## SnCa3Te4 in R-3m, temperature: 600, bands: hse06, carriers: holes, doping: 19
strained cells' stresses (r2SCAN) results
longitudinal elastic stiffness given to AMSET: 75 GPa